Calculated properties

Task: estimate the vdW-DF3-opt1 result for Hf$_3$ZrAs$_4$O$_2$ in Amm2.
Answer: average DOS within approximately ±0.2 eV of the Fermi level 0.144 states/eV per atom

Task: estimate the r2SCAN result for BaAg$_2$HfTeS$_2$Se in P1 (remark: doubtful: it includes the strain energy of another functional's geometry).
Answer: enthalpy of formation -1.15 eV/atom